With r²SCAN, we obtain for an O atom (bonded to 1 Ga and 2 Zn; 3.32 Å from the defect) at interstitial H (charge +1; as a hydroxyl; nearest metals Zn at 2.3 Å, Ga at 2.5 Å, In at 2.6 Å, Zn at 2.8 Å and In at 2.9 Å) in amorphous InGaZnO₄ with a low mass density of 5.53 g cm⁻³ (remark: such values missed their lab check; a learned potential made the glass) a quadrupole coupling C_Q of ¹⁷O of 4.83 MHz and a field-gradient asymmetry η of 0.29. With HSE, we obtain for Au_Ge in zincblende GeSi (each chemical potential set to the energy per atom of the pure element) (remark: not checked against measurements) a formation energy with Fermi level in mid gap of 1.73 eV, a most stable charge with Fermi level in mid gap of -1 e, a formation energy with Fermi level at valence band top (charge +1) of 1.64 eV, a formation energy with Fermi level at valence band top (charge 0) of 1.79 eV, a formation energy with Fermi level at valence band top (charge -1) of 2.27 eV and a formation energy with Fermi level at valence band top (charge -2) of 3.21 eV. With r2SCAN+rVV10, we obtain for the reaction GeH4 → GeH3* + H* (dissociative adsorption) on bare Mo(110) surface (lateral cell area of 1.12 nm²) (remark: this method missed its lab check on barriers; no saddle was found) an activation barrier (from the start of the path) of 0.00 eV. Calculations on an ordered monolayer of the phosphonic acid C2H7O3P (R-PO(OH)2 → RPO3H* + ½ H2, R = ethyl) on pristine Cu(100) (Γ = 3.94 molecules nm⁻², 1/cell) with r2SCAN+rVV10 on rev-vdW-DF2 geometries (remark: this kind of calculation missed its lab check; such changes were mostly too negative) yield a change in work function on coating of -1.34 eV. With transition-state theory on optB88-vdW//r2SCAN+rVV10, we obtain for the reaction [C2H3O2]* + Mo(cht)(CO)3 → [C2H3O2]Mo(cht)(CO)2* + CO (Mo(cht)(CO)3 = tricarbonyl(cycloheptatriene)molybdenum) at a full inhibitor layer of acetic acid (bound by AcOH → C2H3O2* + ½ H2; 7.4 per nm²) on bare W(110) surface (A = 1.48 nm², P = 10 Pa) (remark: not checked against measurements; an unconfirmed saddle; with estimated vibrations) a Arrhenius activation energy of the reaction from the adsorbed state (250 °C) of 1.53 eV, a log10 of the rate constant of the reaction from the adsorbed state in s⁻¹ (250 °C) of -5.4, a log10 of the reverse rate constant in s⁻¹ (250 °C) of 9.5 and a log10 of the reaction probability per collision (250 °C) of -16.9. With ωB97M-V/SMD//B3LYP-D4, we obtain for the aqueous SiH₃-SnH₃ + HF reaction (Si–Sn cleavage, SiGeSn cluster model) (3 additional explicit water molecules, 1 M etchant, associative mechanism) (remark: this method missed its lab check; rough, as its top isn't a saddle) a gas-phase electronic part of the Gibbs energy barrier at 25 °C of 281.4 kJ/mol, a continuum solvation part of the Gibbs energy barrier at 25 °C of -239.2 kJ/mol, a zero-point part of the Gibbs energy barrier at 25 °C of 0.5 kJ/mol, a thermal enthalpy part of the Gibbs energy barrier at 25 °C of 4.9 kJ/mol and an entropic (-TΔS) part of the Gibbs energy barrier at 25 °C of 30.3 kJ/mol. Calculations on the gas-phase formation of Ta(C₂H₅)F₄ and Zn(C₂H₅)F from TaF₅ and Zn(C₂H₅)₂ via ligand exchange with ωB97X-D3(BJ) yield a Ta-C distance (new bond in the first product) of 2.12 Å, a Ta-C Mayer bond order (new bond in the first product) of 1.08, a Hirshfeld charge on the Ta in the first product of 0.92 e, a Zn-F distance (new bond in the second product) of 1.76 Å, a Zn-F Mayer bond order (new bond in the second product) of 0.79 and a Hirshfeld charge on the Zn in the second product of 0.56 e. Calculations on the gas-phase dissociative ionization e⁻ + PdOF → PdO + F⁺ + 2 e⁻ with r2SCAN-D4//ωB97X-D3(BJ) (remark: not checked against measurements) yield a thermochemical threshold energy at 0 K of 21.76 eV. With r2SCAN+rVV10, we obtain for Ni single atom on a free-standing 1H-MoS₂ monolayer with a single O-for-S substitution in the top S layer (at its adsorption site for approach from above, sheet supercell of 81 atoms) a highest filled level relative to the vacuum (on the atom's side) of -5.45 eV and a lowest empty level relative to the vacuum (on the atom's side) of -4.28 eV. Calculations on planar-constrained hexagonal h-Al₀.₆₇Sc₀.₃₃N with 8.33% of the cations replaced by Mg and 8.33% by Ti (fully relaxed, single Al₂₄Sc₁₆Ti₄Mg₄N₄₈ SQS) with HSE06 on r2SCAN+rVV10 geometries (remark: not checked against measurements) yield an energy relative to the wurtzite phase of 18.5 meV per formula unit. With r2SCAN+rVV10, we obtain for the reaction N-H* + AlCl3 → N-AlCl2* + HCl (first ligand exchange) on AlN(10-10), with one NH2 on each top Al and one H on each top N (0.93 nm² cell) a zero-point correction to the activation barrier (from the adsorbed state) of -0.08 eV, a zero-point correction to the transition-state energy (relative to the separated reactants) of 0.05 eV, a zero-point correction to the adsorption energy before reaction of 0.14 eV and a zero-point correction to the reaction energy (from the separated reactants to the separated products) of -0.12 eV. With HSE06-D3(BJ)//r2SCAN+rVV10, we obtain for the reaction N-H* + MoCl5 → N-MoCl4* + HCl at a full inhibitor layer of acetic acid (bound by AcOH + NH2* → C2H3O2* + NH3; 4.3 per nm²) on amorphous Si₃N₄ with surface densities of 4.3 NH₂ and 4.3 NH per nm² (slab cell with a surface area of 1.16 nm²) (remark: not checked against measurements; a higher saddle may lie on the way; from a constrained structure, not a true saddle; its edge-sharing tetrahedra may be unusually reactive; one patch of a glass that a learned potential made; the slab has a lower form) a transition-state energy (relative to the separated reactants) of -0.66 eV, an activation barrier (from the adsorbed state) of 0.22 eV and a shift of the transition-state energy by the inhibitor (inhibited less uninhibited surface, each at its best site) of 0.61 eV. Calculations on [HfF₃(OH)(H₂O)₂] (solvent: water) (geometry: octahedral, multiplicity: 1) with ωB97M-V/SMD//B3LYP-D4 with no outer waters yield a HOMO energy of -11.281 eV, a LUMO energy (may be a diffuse state) of 0.611 eV, a continuum solvation energy of -173.8 kJ/mol and a dipole moment of 15.21 D. Calculations on the aqueous oxidation of the Si-Si bond of Si(OH)3-SiH3 (a cluster model of silicon) by H2O2 with F⁻ (3 further explicit waters, etchant at 1 mol/L, its parts already together, an alternative to the lowest path found, multistep oxidation) with ωB97M-V/SMD//B3LYP-D4 (remark: this method missed its lab check) yield a Gibbs energy barrier at 25 °C (largest rise from the reactants or any minimum reached first) of 82.0 kJ/mol. With ωB97M-V//r2SCAN+rVV10, we obtain for TiCl₄ on bare C-type (bixbyite) In₂O₃(111) (associative (non-dissociative) adsorption at 0.56 nm⁻²) (remark: not checked against measurements; partly dissociated, with a bond stretched by over 18%; at best metastable, as a reacted form is lower in r2SCAN+rVV10; a bond of the surface opens) an adsorption energy (negative if bound) of -2.69 eV. With scalar-relativistic LDA, we obtain for a pair of neutral Ar and Bi atoms in vacuum (classical trajectories on the repulsive branch of the lowest potential curve found, at the stated c.m. energy) (remark: not checked against measurements) a momentum-transfer cross section (at 100 eV) of 5.00 Å², a momentum-transfer cross section (at 300 eV) of 3.01 Å², a momentum-transfer cross section (at 1000 eV) of 1.58 Å² and a momentum-transfer cross section (at 3000 eV) of 0.807 Å². Calculations on the gas-phase dissociation AlCl(NEt2) → Al(NEt2) + Cl with B2GP-PLYP-D3(BJ)//ωB97X-D3(BJ) (remark: not checked against measurements) yield a bond dissociation energy at 0 K of 3.35 eV. Calculations on the aqueous conversion of [Bi(OH)2(H2O)4]⁺ (roughly octahedral, singlet) to [Bi(OH)2(H2O)2]⁺ (seesaw, singlet) (liquid water as the balancing species) with ωB97M-V/SMD//B3LYP-D4 with no outer waters (remark: not checked against measurements) yield a standard Gibbs energy change at 25 °C of -15.4 kJ/mol. Calculations on the gas-phase dissociative electron attachment e⁻ + SH(NEtMe) → SH + NEtMe⁻ with CCSD(T)//ωB97X-D3(BJ) (remark: not checked against measurements) yield a thermochemical threshold energy at 0 K of 1.88 eV. Calculations on gaseous SnH2Cl2 (name: dichlorodihydridotin) with binary-encounter-Bethe (BEB) theory on Hartree-Fock orbitals with an ωB97M-V threshold (remark: not checked against measurements) yield an electron energy at the peak of the ionization cross section of 66 eV. Calculations on Cr on Ge's site in α-quartz GeO2 (space group P3121) with DD-RSH-CAM (remark: this method missed its lab check) yield a highest stable charge of 2 e and a lowest stable charge of -1 e. With rev-vdW-DF2, we obtain for Mo_4 cluster on monolayer MoTe₂ (most stable configuration found, no reaction with the surface) (remark: the same calculation in r2SCAN+rVV10 missed its lab check) an energy per atom relative to the bulk metal of 3.08 eV and a binding energy per atom against free atoms (positive if bound) of 3.68 eV. With RPBE//rev-vdW-DF2, we obtain for HCHO* → CH₂* + O* on the Ni/Si-terminated NiSi(010) surface (lattice parameters b < a < c) an activation barrier from the adsorbed reactant of 1.43 eV and an energy of the transition state relative to the gas-phase reactant of -0.27 eV. Calculations on O in place of one Ir atom 4.4 Å below the Al/Ir-terminated IrAl(110) surface (O relaxes off the site) with r2SCAN+rVV10 on rescaled rev-vdW-DF2 geometries (remark: the same calculation in rev-vdW-DF2 missed its lab check on pure metals) yield a substitution energy (O taken from gaseous H2O minus H2, Ir returned to solid Ir) of 2.57 eV. With RPBE//rev-vdW-DF2, we obtain for Hf(HN(CH3)2)(N(CH3)2)2(NH2) adsorbed on Hf/N-terminated HfN(100) (remark: the same calculation in rev-vdW-DF2 missed its lab check; the program warned about an electronic state) a formation energy (against Hf(s), CH4(g), NH3(g) and H2(g)) of 4.68 eV. Calculations on CoSi₂ (space group Fm3̄m) (C1 (fluorite) structure, hydrostatic pressure held at 4 GPa, pulled along [100] with the remaining stresses relaxed to that hydrostatic state, stress and strain zeroed after pressurization) with RPBE (remark: past the first instability in r2SCAN) yield a true tensile stress (at 45% tensile strain) of 36.9 GPa, a true tensile stress (at 47.5% tensile strain) of 37.7 GPa, a true tensile stress (at 50% tensile strain) of 38.2 GPa, a true tensile stress (at 52.5% tensile strain) of 38.6 GPa, a true tensile stress (at 55% tensile strain) of 38.9 GPa and a true tensile stress (at 57.5% tensile strain) of 39.0 GPa. Calculations on the dissociation of adsorbed CNH into adsorbed CN and H on Ru(0001) with optB88-vdW//rev-vdW-DF2 (remark: the same calculation in rev-vdW-DF2 missed its lab check) yield an activation barrier from the adsorbed reactant of 0.92 eV. With r2SCAN+rVV10, we obtain for isolated Li atom on free-standing monolayer 1H-MoS₂ with one ring bounded by three vacant S columns (initial adsorption site, periodic layer of 75 atoms per supercell) a highest filled level relative to the vacuum (on the atom's side) of -5.44 eV and a lowest empty level relative to the vacuum (on the atom's side) of -5.02 eV. With rev-vdW-DF2, we obtain for the SiI* + H* → HI* + Si* step on the Si-terminated (110) facet of Mo₅Si₃ a Si-I distance in the transition state (breaking bond) of 3.42 Å, a I-H distance in the transition state (forming bond) of 1.77 Å, a magnitude of the transition state's imaginary frequency (rigid slab) of 59 cm-1, a net Bader charge on the adsorbate in the transition state of -0.12 e and a zero-point correction to the forward barrier of -0.09 eV. With PBEsol ΔSCF on r2SCAN geometries, we obtain for N_As in zincblende GaAs (space group F4̄3m) (charge 0, atom: Ga with 1 N at 2.07 Å and 3 As at 2.50 to 2.51 Å, 2.1 Å from the defect) (remark: such values missed their lab check, which had only other elements; one k-point can split like atoms by about 0.3 eV) a core-level Ga 2p binding-energy shift (relative to the perfect crystal) of 0.25 eV. Calculations on the gas-phase reaction PbCl4 → PbCl3 + Cl with a collision-limit estimate on PBE0-D3(BJ) (remark: not checked against measurements) yield a log10 of an upper bound on the high-pressure rate constant in s⁻¹ (200 °C) of -9.1, a log10 of an upper bound on the high-pressure rate constant in s⁻¹ (300 °C) of -4.4 and a log10 of an upper bound on the high-pressure rate constant in s⁻¹ (400 °C) of -1.1. With r2SCAN+rVV10, we obtain for Feᵢ in zincblende InSb (space group F4̄3m) a distance from the Fe atom to its nearest neighbour, Sb (charge +2) of 2.75 Å and a distance from the Fe atom to its nearest neighbour, Sb (charge +1) of 2.67 Å.